Calculated properties

| Crystal | Case | Method | Shortest Mn–N bond length, q = 0 [Å] | Manganese displacement from the lattice site in the 0 charge state [Å] | Shortest Mn–N bond length, q = -1 [Å] | Manganese displacement from the lattice site in the -1 charge state [Å] | Shortest Mn–N bond length, q = -2 [Å] | Manganese displacement from the lattice site in the -2 charge state [Å] |
|---|---|---|---|---|---|---|---|---|
| β-Si3N4 | manganese on the silicon site (Mn_Si) | DD-RSH-CAM | 1.81 | 0.07 | 1.85 | 0.04 | 1.99 | 0.08 |